Computed values

Task: estimate the rev-vdW-DF2 result for the Hacac/Co(0001) adsorption system (Hacac: acetylacetone (enol)).
Answer: nearest surface Co distance from adsorbate C 1.99 Å, nearest surface Co distance from adsorbate O 2.03 Å, longest intra-adsorbate C-C bond length 1.51 Å and longest C–O bond in the adsorbed species 1.42 Å